DFT results

| compound | system | method | remark | minimum adsorbate–surface O–Ir distance [angstrom] | maximum O-O bond length within the adsorbate [angstrom] |
|---|---|---|---|---|---|
| O<sub>3</sub> coadsorbed with EtCp on Ir(111) (EtCp preadsorbed at 1.2 nm⁻²) | supercell area of 1.61 nm² | rev-vdW-DF2 | an adsorbed state may be short-lived; it may split as it lands | 2.00 | 1.45 |